DFT results

| Formula | Space group | Theory | Result |
|---|---|---|---|
| TlV5Se8 | #8 | r²SCAN | shortest V–Se distance 2.40 angstrom; shortest Tl–Se distance 3.31 angstrom |
| K2MgMnF6 | #225 | r2SCAN+U | shortest Mg–F distance 1.98 angstrom; shortest Mn–F distance 2.10 angstrom; shortest K–F distance 2.89 angstrom |
| Hf2Se3S | #31 | r2SCAN+rVV10 | shortest Hf–S distance 2.54 angstrom; shortest Hf–Se distance 2.66 angstrom |
| PrNi | #63 | r²SCAN | d_NN(Ni–Ni) 2.60 angstrom; shortest Pr–Ni distance 2.92 angstrom |